DFT results

When In₂Al₅P₇ (R3m, No. 160) is calculated with PET-OMAD-S (machine-learned potential), the average volume per atom is 21.8 Å³/atom.
When Ba₂LaTaO₆ (R3̄, No. 148) is calculated with GW (G0W0 from PBEsol), the calculated VBM–CBM gap is 5.15 eV.